According to DD-r²SCAN, Se on Si's site in zinc-blende SiGe (F-43m) (an ordered alloy, net spin 1 μB at charge +1 and 0 μB at charge 0) has a mass-weighted displacement ΔQ between the charge states (+1/0) of 0.53 amu^½ Å and a largest displacement of an atom between the charge states (+1/0) of 0.01 Å.
At the DFT-HSE06 level, Na at an interstitial site (Na_i) in alpha-quartz silicon dioxide (P3_221) (total magnetic moment 1 μB for q = 0 and 0 μB for q = -1, metastable configuration at q = -1) (remark: one charge is never the lowest (negative U)) shows a mass-weighted displacement ΔQ between the charge states (0/-1) of 7.15 amu^½ Å and a largest displacement of an atom between the charge states (0/-1) of 1.06 Å.